Computed values

Calculations on AgPd5Al (P1) with DFT (r2SCAN) yield an enthalpy of formation of -0.36 eV per atom.
With DFT (r2SCAN), we obtain for neutral antisite Pt on the Al sublattice (Pt$_\text{Al}$) (next to 4 Pt and 3 Ru) in intermetallic Ru$_3$Pt$_4$NiAl$_4$ (No. 8) (36-atom cell) an average outward relaxation of the first-neighbor shell around the defect of 0.034 Å and a maximum change in position of a host atom of 0.142 Å.
Calculations on a sheet of MoSn4S10 (C2/m) (2 layers) with r2SCAN+rVV10 yield an electronic density of states near the Fermi level (within about 0.2 eV) of 0.147 states/eV per atom, a spin polarization P close to the Fermi level of 97.90 % and a highest spin moment of any atom of 1.391 μB.
With MACE-MPA-0+D3(BJ) (machine-learned potential), we obtain for Ba2AuN (R-3m) a volume per atom of 27.7 A^3/atom.
Calculations on intermetallic Rh$_5$Pt$_2$(001) surface (No. 139) (13.4 Å film) with SOGGA yield an electronic density of states near the Fermi level (within about 0.2 eV) of 1.386 states/eV per atom.
With DFT (r2SCAN), we obtain for the (110) surface of NaLiZnSe2 (C2/m) (15.2 Å film) a specific surface energy of 0.51 J/m2.
Calculations on As at the S position (As$_\text{S}$) (next to 1 Sn and 2 Ti) in a sheet of hafnium titanium tin sulfide Hf$_2$Ti$_2$SnS$_{10}$ (1 in 30) with DFT-PBEsol (remark: doubtful) yield a ΔE$_{sub}$ of 2.24 eV.
With hybrid DFT (HSE06), we obtain for intermetallic Ba$_5$CaMg$_4$(101) surface (No. 123) (16.7 Å film) (remark: doubtful: it includes the strain energy of another functional's geometry) a specific surface energy of 0.48 J/m2.
With DFT-PBEsol, we obtain for vanadium at the Si position in 3C-silicon carbide (No. 216) (3.7% V) (remark: doubtful: the moment doesn't fit the electron count, so bands are partly filled on this k-mesh) a net spin magnetisation per cell of 0.626 μB and a highest spin moment of any atom of 0.553 μB.
With DFT (r2SCAN), we obtain for the barium indium telluride BaIn$_2$Te$_4$ (No. 97) a computed lowest direct bandgap of 1.494 eV.
With HISS, we obtain for Na substituting for Sn in LiNbO3-type ZnSnO3 (R3c) (12.5% Na) (remark: doubtful) a computed largest energy gap near the Fermi level of 2.605 eV. In the lab, undoped ZnSnO3 (R3c) shows a band gap of 3.4 eV.
With DFT-PBEsol, we obtain for intermetallic Fe$_2$NiGa (No. 216) an enthalpy of formation of -0.19 eV per atom.
Calculations on Hg substituting for Bi in Bi2Si3O9 (P63/m) (1 in 4) with hybrid DFT (HSE06) (remark: doubtful: it includes the strain energy of another functional's geometry) yield a ΔE$_{sub}$ of 5.05 eV.
Calculations on Cd at the In position (Cd$_\text{In}$) in intermetallic Mg$_2$Y$_3$In (No. 164) (25% Cd) with r2SCAN+SOC yield an electronic density of states near the Fermi level (within about 0.4 eV) of 0.802 states/eV per atom.
Calculations on a neutral Zr vacancy (site 2 of 3) in YZr5N6 (C2/m) (36-atom cell) with DFT (r2SCAN) yield an electronic density of states near the Fermi level (within about 0.4 eV) of 0.248 states/eV per atom.
With DD-r2SCANH, we obtain for Pb at the In position (Pb$_\text{In}$) (site 1 of 2) in zinc indium manganese oxide ZnIn$_2$MnO$_6$ (No. 146) (1 in 8) (remark: doubtful) a computed largest energy gap near the Fermi level of 1.404 eV.
With DFT (LDA), we obtain for the (11-20) facet of vanadium tin oxide V$_2$SnO$_6$ (No. 162) (9.7 Å film) (remark: doubtful: it includes the strain energy of another functional's geometry) a specific surface energy of 0.88 J/m2.
Calculations on Y substituting for Pd in MoSi2-type Ti2Pd (I4/mmm) (1 in 9) with SOGGA11 yield an electronic density of states near the Fermi level (within about 0.4 eV) of 0.979 states/eV per atom.
With vdW-DF-cx, we obtain for neutral antisite Zn on the La sublattice (Zn$_\text{La}$) (17-fold site) in intermetallic La$_3$Au$_3$Zn$_8$ (No. 2) (28-atom cell) an electronic density of states near the Fermi level (within about 0.4 eV) of 0.489 states/eV per atom.
With SCAN+rVV10, we obtain for intermetallic Pt$_3$Cu$_4$ (No. 12) an electronic density of states near the Fermi level (within about 0.2 eV) of 0.549 states/eV per atom.
Calculations on C$_2$In$_{12}$N$_3$P (No. 1) with PET-MAD-S 1.6 (machine-learned potential) yield a transverse acoustic velocity v$_T$ in polycrystalline form of 1.932 km/s and a Debye characteristic temperature from elastic data of 244.7 K.
With DFT (r2SCAN), we obtain for a neutral vanadium vacancy (Vac$_\text{V}$) in thallium vanadium fluoride Tl$_2$VF$_6$ (No. 225) (36-atom cell) an electronic density of states near the Fermi level (within about 0.4 eV) of 0.351 states/eV per atom, a spin polarization P close to the Fermi level of -16.55 %, a net spin magnetisation per cell of 0.960 μB and a highest spin moment of any atom of 0.054 μB.
Calculations on CdHg$_6$S$_5$SeTe (No. 8) with DFT (r2SCAN) yield a Debye characteristic temperature from elastic data of 155.6 K.
Calculations on a neutral I vacancy (V$_\text{I}$) (site 1 of 3) in Ge$_3$I$_5$La$_6$ (No. 2) (28-atom cell) with DFT (LDA) yield an electronic density of states near the Fermi level (within about 0.4 eV) of 0.345 states/eV per atom.
With hybrid DFT (HSE06), we obtain for neutral antisite Mo on the Ag sublattice (Mo$_\text{Ag}$) (site 2 of 2) in intermetallic Mo$_{12}$PtAg$_2$Al (No. 10) (32-atom cell) an electronic density of states near the Fermi level (within about 0.4 eV) of 0.610 states/eV per atom.
Calculations on the (100) facet of lithium silver chloride LiAg$_3$Cl$_4$ (No. 121) (11.6 Å film) with DFT (r2SCAN) yield an ionization energy of 7.54 eV.
With PET-OMat-S (machine-learned potential), we obtain for the (100) surface of Ir3Cu4Al3 (P2/m) (5.6 Å film) a specific surface energy of 1.79 J/m2.
Calculations on Al$_3$AsInSb$_3$ (No. 8) with r2SCAN+SOC yield a CBM effective mass of 0.12 m0.
With OFR2, we obtain for intermetallic ZrCu$_4$Al$_8$ (No. 71) an electronic density of states near the Fermi level (within about 0.4 eV) of 0.332 states/eV per atom.
Calculations on Ga at the Zn position (Ga$_\text{Zn}$) in intermetallic La$_2$Pt$_3$Zn$_2$ (No. 11) (1 in 8) with hybrid DFT (HSE06) yield an electronic density of states near the Fermi level (within about 0.4 eV) of 0.440 states/eV per atom.
With DFT (r2SCAN), we obtain for Bi at the Te position (Bi$_\text{Te}$) (site 2 of 3) in Cd$_4$HgSe$_2$Te$_3$ (No. 8) (1 in 9) a unit-cell edge length a of 7.808 Å, a cell length b of 4.513 Å, a c-axis length of 18.78 Å, a ⟨d$_{NN}$⟩ (dopant site, 4-fold coordination) of 2.820 Å and an atomic volume change ΔΩ/Ω$_0$ of 0.280 %.
Calculations on intermetallic Sc$_5$Ru$_4$In(110) surface (No. 123) (4.5 Å film) with r2SCAN+D3(BJ)-ATM yield a specific surface energy of 1.95 J/m2.